Computed values

Crystal & Symmetry & Case & Functional & Remark & Surface formation energy [J m⁻²] \\
\hline
TaMoO4(100) slab & #109 & thickness t = 6.9 Å & DFT (r2SCAN) & - & 1.30 \\
Co2Pd2Ni & R3m & (11-20) surface, 3.9 Å film & HSE12s & doubtful: it includes the strain energy of another functional's geometry & 1.36 \\
MnCu3Al4 & P4/mmm & (110) surface, 10.3 Å film & SevenNet-l3i5 (machine-learned potential) & - & 1.31 \\
Ni4Zn(10-11) slab & #166 & thickness t = 4.3 Å & HISS & doubtful: it includes the strain energy of another functional's geometry & 1.27 \\
PbRuTeO6 & P312 & (11-20) surface, 10.5 Å film & MACE-MPA-0 (machine-learned potential) & - & 0.50 \\
Sc2HfPd3Ge3(110) slab & #38 & thickness t = 7.3 Å & DFT-PBEsol & - & 1.97 \\
double perovskite Sr2CuOsO6(100) slab & - & thickness t = 8.0 Å & SevenNet-0 (machine-learned potential) & - & 0.62 \\
Mg4Pt2Ga3(110) slab & #12 & thickness t = 8.1 Å & hybrid DFT (HSE06) & doubtful: it includes the strain energy of another functional's geometry & 1.23 \\
Sc4Pd2AuIn(11-20) slab & #166 & thickness t = 4.7 Å & DFT (r2SCAN) & - & 1.15 \\
TaNiGa(110) slab & #107 & thickness t = 12.1 Å & PET-OMat-S (machine-learned potential) & - & 1.73 \\
BaNiGe(001) slab & #64 & thickness t = 3.9 Å & DFT (r2SCAN) & - & 0.96 \\
Mg2Ni3As(10-10) slab & #194 & thickness t = 8.6 Å & hybrid DFT (HSE06) & doubtful: it includes the strain energy of another functional's geometry & 1.47 \\
Sc3BC3(110) slab & #123 & thickness t = 7.0 Å & DFT (LDA) & doubtful: it includes the strain energy of another functional's geometry & 1.51 \\
BaSiTe3(100) slab & #2 & thickness t = 16.9 Å & DFT (r2SCAN) & - & 0.12 \\
BaAg2BSe4(100) slab & #121 & thickness t = 10.2 Å & SevenNet-0 (machine-learned potential) & - & 0.23 \\
LaPtAuAl5(100) slab & #44 & thickness t = 8.3 Å & vdW-DF-cx & - & 1.49 \\